ThRaP2 (R-3m) by r2SCAN+rVV10 => electron mass (in the ab plane) 0.32 m_e, electron mass (along c) 0.27 m_e
GaSr3N3 (R3m) by r2SCAN => electron mass (in the ab plane) 0.25 m_e, electron mass (along c) 0.36 m_e
C24H16Cd2N18 (P-1) by r2SCAN+rVV10 => electron mass (at 9° from a) 2.2 m_e, electron mass (at 17° from [01−1]) 6.3 m_e
Ba2LiGe3 (Fddd) by r2SCAN => electron mass (along b) 1.1 m_e, electron mass (along a) 2.0 m_e, electron mass (along c) 2.9 m_e
CoSr2TeO6 (P-1) by r2SCAN+U => electron mass (at 18° from b) 0.38 m_e, electron mass (at 5° from the normal to the ab plane) 0.44 m_e, electron mass (at 13° from [1−10]) 0.45 m_e
Rh3PdNa3S8 (R-3m) by r2SCAN => electron mass (in the ab plane) 0.45 m_e, electron mass (along c) 0.78 m_e
NaNi2AtO6 (R3) by r2SCAN+U => electron mass (in the ab plane) 0.57 m_e, electron mass (along c) 0.66 m_e
KMgN2H3 (Pnma) by r2SCAN => electron mass (along c) 0.41 m_e, electron mass (along b) 0.44 m_e, electron mass (along a) 0.45 m_e
AuP2O6 (C2/c) by r2SCAN => electron mass (at 23° from [101]) 26 m_e, electron mass (along b) 30 m_e
C22H24N2O6 (P-1) by r2SCAN+rVV10 => electron mass (along b) 2.1 m_e, electron mass (normal to the bc plane) 18 m_e
HgGaSeBr (P3m1) by r2SCAN+rVV10 => electron mass (in the ab plane) 0.18 m_e, electron mass (along c) 0.25 m_e
MgV2O4 (Cm) by r2SCAN+U => electron mass (along a) 12 m_e, electron mass (along b) 18 m_e